MnFe<sub>2</sub>PtPd<sub>2</sub> (C2/m) by LDA → calculated band gap E<sub>g</sub> 0.00 eV
ordered MgSn<sub>0.75</sub>Ge<sub>0.25</sub>As<sub>2</sub> (P1), +2% uniaxial strain along [001], other dimensions held by GLLB-SC → calculated minimum vertical band gap 1.383 eV
RbCN (R3m), on the lattice of KCN by HSE12 → calculated minimum vertical band gap 7.831 eV
TaCo2B4 (Immm) by HSE06 → calculated band gap E<sub>g</sub> 0.00 eV
CsAgC<sub>2</sub> (P4<sub>2</sub>/mmc) by r2SCAN → bulk modulus B 24 GPa
Pd<sub>5</sub>PbAs (P4/mmm), -2.4% biaxial strain in the (001) plane by PBEsol → avg. in-plane stress (+ = tension) -5.773 GPa
Ag<sub>2</sub>CuSn (P4/mmm) by HSE06 → frequency of the lowest Γ-point optical mode (negative values denote imaginary frequencies) 62.27 cm-1
TiTaMn<sub>4</sub> (F-43m) by WC → magnetization M 0.47 Bohr magnetons per atom
Ti<sub>2</sub>MoGe<sub>2</sub>Si<sub>4</sub> (C222), +1.5% biaxial strain in the (100) plane, other dimensions held by AM05 → density of states N(E) averaged over approximately E<sub>F</sub> ± 0.2 eV 0.320 states/eV per atom
TaMoCo5Ni (P4/mmm) by PET-OMat-S (machine-learned potential) (remark: without LO-TO splitting) → maximum zone-center phonon frequency (no LO-TO splitting) 250 cm-1
TiCrIrZn (F-43m), spins parallel by PBEsol → mean atomic volume 13.8 Å³ per atom
MnAc<sub>2</sub>O<sub>4</sub> (I4/mmm) by HSE06 → magnetization M 0.67 Bohr magnetons per atom